Calculated properties

* gas-phase dissociation VCl3(NHtBu) → VCl3 + NHtBu: B2GP-PLYP-D3(BJ)//ωB97X-D3(BJ) (remark: not checked against measurements; spin-contaminated) bond dissociation energy at 0 K 2.54 eV
* the gas-phase dissociation AsH(OiPr)2 → As(OiPr)2 + H: ωB97M-V//ωB97X-D3(BJ) (remark: not checked against measurements) bond dissociation energy at 0 K 2.88 eV
* reaction SeCl(NiPr2)(g) → SeCl(g) + NiPr2(g): CCSD(T)//ωB97X-D3(BJ) (remark: not checked against measurements) bond dissociation energy at 0 K 2.39 eV
* gas-phase dissociation Y(NH2)(OEt)2 → Y(OEt)2 + NH2: ωB97M-V//ωB97X-D3(BJ) (remark: not checked against measurements) bond dissociation energy at 0 K 4.10 eV
* gas-phase dissociation PdCl2(cod) → PdCl2 + cod, cod: 1,5-cyclooctadiene: B2GP-PLYP-D3(BJ)//ωB97X-D3(BJ) (remark: not checked against measurements) bond dissociation energy at 0 K 3.18 eV
* gas-phase dissociation In(MeCp)Me → In(MeCp) + CH3: CCSD(T)//ωB97X-D3(BJ) (remark: not checked against measurements) bond dissociation energy at 0 K 0.18 eV
* gas-phase dissociation BMe2(NC4H8) → BMe2 + NC4H8, ligand: pyrrolidino: PBE0-D3(BJ)//ωB97X-D3(BJ) (remark: not checked against measurements) bond dissociation energy at 0 K 5.11 eV
* gas-phase dissociation Ti(NCO)(NMe2)3 → Ti(NMe2)3 + NCO: PBE0-D3(BJ)//ωB97X-D3(BJ) (remark: not checked against measurements) bond dissociation energy at 0 K 4.90 eV